Simulation summary

formula	space group	system	functional	remark	log10 of the vacancy concentration per host atom required to trap 50% of the C at 100 °C	log10 of the vacancy concentration per host atom required to trap 50% of the C at 400 °C	log10 of the vacancy concentration per host atom required to trap 50% of the C at 800 °C
cubic W	Pm$\bar{3}$n, #223	C–vacancy complex, lowest in energy of the symmetry-distinct W sites	r²SCAN+rVV10 on rescaled r²SCAN geometries	not checked against measurements	-25.9	-14.3	-8.9
trigonal Ta$_2$N	P$\bar{3}$1m, #162	C bound to the N vacancy, lowest in energy of the symmetry-distinct N sites	r2SCAN meta-GGA	not checked against measurements; the lowest interstitial has a host atom off its site, which may take a high barrier to reach; in the undisturbed crystal it would dissolve less, bind to vacancies more strongly and perhaps move faster	-30.1	-16.6	-10.3
hexagonal Pd$_2$Si	P$\bar{6}$2m, #189	C bound to the Si vacancy, lowest in energy of the symmetry-distinct Si sites	r2SCAN meta-GGA	not checked against measurements	-9.5	-5.9	-4.3
hexagonal Os	P6$_3$/mmc, #194	C–vacancy complex	r2SCAN meta-GGA	not checked against measurements	-25.9	-14.8	-9.6